{"formula": "V8Cr", "sg": "#139", "xc": "DFT-PBEsol", "remark": "without LO-TO splitting", "top zone-centre optical mode [cm-1]": 265}
{"formula": "RbCeSe2 (11-20)", "sg": "#166", "case": "4.3 Å thick", "xc": "DFT-HSE06", "ionisation energy [eV]": 4.94}
{"formula": "BaCaZnNSb", "sg": "#11", "xc": "DFT-r2SCAN", "harmonic average of the effective mass of holes over crystal directions [m_0]": 0.233, "mixing energy relative to Ca2ZnNSb and Ba2ZnNSb in the P21/m structure [meV per atom]": -12.73}
{"formula": "Zr6RuTe2", "sg": "#157", "case": "neutral tellurium self-interstitial (Te_i), 27-atom supercell", "xc": "r2SCAN+SOC", "DOS within ~0.4 eV of E_F [states/eV per atom]": 0.669}
{"formula": "BaYAuTe3", "sg": "Cmcm", "xc": "DFT-PBEsol", "effective mass of electrons [m_0]": 0.59}
{"formula": "K2TaNbO6", "sg": "Fm-3m", "xc": "vdW-DF-cx", "G_VRH [GPa]": 122.1, "modulus of elasticity (Hill average) [GPa]": 302.3, "mixing energy relative to KTaO3 and KNbO3 in the Pm-3m structure [meV per atom]": 0.529, "Voigt-Reuss-Hill Poisson ratio ν_VRH": 0.238, "speed of sound (longitudinal, polycrystalline) [km s⁻¹]": 7.854, "aggregate shear-wave velocity V_S [km s⁻¹]": 4.605}
{"formula": "Sr2Bi2O2S3", "sg": "#12", "xc": "DFT-PBEsol", "harmonic average of the effective mass of holes over crystal directions [m_0]": 0.513, "G_VRH [GPa]": 25.13, "modulus of elasticity (Hill average) [GPa]": 64.58, "Voigt-Reuss-Hill Poisson ratio ν_VRH": 0.285, "speed of sound (longitudinal, polycrystalline) [km s⁻¹]": 3.728}
{"formula": "ordered In0.2Al0.8As0.6Sb0.4", "sg": "#8", "xc": "DFT-HSE06", "calculated width of the largest electronic gap close to E_F [eV]": 1.720, "calculated HOMO-LUMO energy gap ΔE_HL [eV]": 1.720}
{"formula": "LaRhGe", "sg": "I41md", "case": "(110) surface, 4.6 Å film", "xc": "rev-vdW-DF2", "electron work function [eV]": 3.18}
{"formula": "Ba5Al5Si", "sg": "P-6m2", "case": "neutral Al vacancy (3-fold site), 44-atom cell, from the pure elements", "xc": "DFT-r2SCAN", "defect formation enthalpy ΔH_f [eV]": 1.22}
{"formula": "Cr4Ru", "sg": "I4/m", "case": "(100) surface, 12.8 Å film", "xc": "DFT-PBEsol", "electron work function [eV]": 4.36}
{"formula": "Mg9In2Sn", "sg": "P4/mmm", "case": "neutral In interstitial, 24-atom cell, from the pure elements", "xc": "TPSS", "remark": "doubtful: it includes the strain energy of another functional's geometry", "defect formation enthalpy ΔH_f [eV]": 2.58}
{"formula": "ScRu2P2", "sg": "#139", "xc": "PET-OMat-S (machine-learned potential)", "G_VRH [GPa]": 90.74, "modulus of elasticity (Hill average) [GPa]": 233.8, "C11 [GPa]": 327.6, "C12 [GPa]": 137.0, "C13 [GPa]": 102.5, "C33 [GPa]": 318.1}
{"formula": "ZnGa4Al5", "sg": "P2/m", "case": "(110) surface, 8.1 Å film", "xc": "DFT-HSE06", "remark": "doubtful: it includes the strain energy of another functional's geometry", "specific surface energy [J m⁻²]": 0.72}
{"formula": "CaTl2Br4", "sg": "C2/m", "case": "(001) surface, 15.8 Å film", "xc": "DFT-PBEsol", "conduction band minimum below the vacuum level [eV]": 2.76}
{"formula": "InBP2", "sg": "#156", "xc": "PET-OMat-S (machine-learned potential)", "bulk modulus [GPa]": 84}
{"formula": "La2Au4Ga3Sb", "sg": "#115", "case": "neutral gallium antisite on the gold site (Ga_Au) (site 2 of 3), 30-atom supercell", "xc": "DFT-r2SCAN", "DOS within ~0.4 eV of E_F [states/eV per atom]": 0.410}
{"formula": "YNiGe2 (100)", "sg": "#63", "case": "4.0 Å thick", "xc": "r2SCAN+rVV10", "remark": "doubtful: it includes the strain energy of another functional's geometry", "specific surface energy [J m⁻²]": 1.46}
{"formula": "NaLiB2C2", "sg": "Pmm2", "xc": "AM05", "bulk modulus [GPa]": 145}
{"formula": "RhPd7", "sg": "#225", "xc": "DFT-HSE06", "DOS within ~0.4 eV of E_F [states/eV per atom]": 1.200}
{"formula": "CaAg3Ga2", "sg": "#191", "case": "substitutional aluminum impurity at the gallium site (Al_Ga), 1 of 12 replaced", "xc": "DFT-PBEsol", "DOS within ~0.4 eV of E_F [states/eV per atom]": 0.391}
{"formula": "lithium hexafluoroplumbate(IV)", "sg": "#162", "case": "(11-20)-oriented surface, 5.0 Å thick", "xc": "DFT (LDA)", "ionisation energy [eV]": 8.78}
{"formula": "rhombohedral nickel subselenide (10-10)", "sg": "#155", "case": "5.1 Å thick", "xc": "DFT-HSE06", "electron work function [eV]": 5.14}
{"formula": "AlSbSe4", "sg": "#12", "case": "neutral selenium self-interstitial (Se_i), 36-site supercell, all Δμ = 0 relative to the elemental phases", "xc": "r2SCAN+D3(BJ)", "remark": "doubtful: it includes the strain energy of another functional's geometry", "defect formation enthalpy ΔH_f [eV]": 0.11}
{"formula": "Sc3Sn (111)", "sg": "#221", "case": "7.7 Å thick", "xc": "DFT-PBEsol", "specific surface energy [J m⁻²]": 1.21}
{"formula": "cubic BaF2", "sg": "Fm-3m", "case": "Lu substituting for Ba, 1 in 8", "xc": "DFT (LDA)", "calculated width of the largest electronic gap close to E_F [eV]": 5.568, "calculated HOMO-LUMO energy gap ΔE_HL [eV]": 0.000, "experimental value": "undoped BaF2 (fluorite, Fm-3m): band gap = 10.59 eV (low temperature)"}
{"formula": "Zr3Ru3Ge2Si", "sg": "#189", "xc": "DFT-PBEsol", "enthalpy of formation [eV per atom]": -0.92}
{"formula": "FePtCu2 (110)", "sg": "#99", "case": "3.8 Å thick", "xc": "DFT (LDA)", "remark": "doubtful: it includes the strain energy of another functional's geometry", "specific surface energy [J m⁻²]": 2.60}
{"formula": "FeGa4", "sg": "#229", "xc": "DFT-PBEsol", "DOS within ~0.4 eV of E_F [states/eV per atom]": 0.529, "spin polarisation in the vicinity of the Fermi level [%]": 17.48, "largest single-site spin moment (m_max) [μ_B]": 1.346}
{"formula": "Hf5MoRu4 (101)", "sg": "#123", "case": "6.3 Å thick", "xc": "r2SCAN+SOC", "electron work function [eV]": 3.75}
{"formula": "Mg7Sb", "sg": "P-6m2", "case": "In substituting for Mg (site 2 of 3), 1 in 42", "xc": "AM05", "remark": "doubtful", "substitutional energy [eV]": -0.26}
{"formula": "ordered Ge0.5Si4.5C", "sg": "#25", "case": "neutral missing silicon atom (v_Si) (site 9 of 9), 48-atom supercell", "xc": "r2SCAN+D3(BJ)-ATM", "DOS within ~0.4 eV of E_F [states/eV per atom]": 0.086}